Calculated properties

Calculations on Ga2La2PbBaO8 (P21) with HSE06 hybrid DFT yield a calculated band gap E_g of 4.7 eV. With HSE06 hybrid DFT, we obtain for In4CaTe3 (I4/mcm) a calculated band gap E_g of 0.0 eV.